DFT results

HfTa3Nb2N6 (P3m1), Hf(Ta) (q = 0) center (site 3 of 3), 48-atom simulation cell by BEEF-vdW => density of states within about 0.4 eV of the Fermi level 0.233 states/eV per atom
Hf5Ge3 (P63/mcm) by r2SCAN+SOC => density of states within about 0.4 eV of the Fermi level 0.476 states/eV per atom
LaAu10Ag2 (P-1) by GGA-PBEsol => density of states within about 0.4 eV of the Fermi level 0.300 states/eV per atom
NbMo3As6 (Cm), Vac(Mo) (q = 0) center (next to 6 As, 3 Mo and 2 Nb), 30-atom simulation cell by GGA-PBEsol => density of states within about 0.4 eV of the Fermi level 0.431 states/eV per atom
Sn2AsTe (P-3m1), Se substituting for Te (site 2 of 2), 1 in 9 by r2SCAN+SOC => density of states within about 0.4 eV of the Fermi level 0.431 states/eV per atom
Mn11Si5 (Pm-3m), Mn(Si) (q = 0) center (site 3 of 3), 32-atom simulation cell by r²SCAN (remark: doubtful) => density of states within about 0.4 eV of the Fermi level 0.579 states/eV per atom, spin polarisation near the Fermi level 95.68 %, net spin moment of the cell 5 μB, largest spin moment on one atom 3.171 μB
rock-salt ScS (Fm-3m), Nb(Sc) center, 1 in every 16 substituted by optB88-vdW => density of states within about 0.4 eV of the Fermi level 0.605 states/eV per atom
Ti2MoN3 (P4/mmm) by r²SCAN => density of states within about 0.4 eV of the Fermi level 0.690 states/eV per atom